{"formula": "ScAl3N4", "sg": "Cm", "xc": "DFT-HSE06", "calculated energy gap [eV]": 5.0}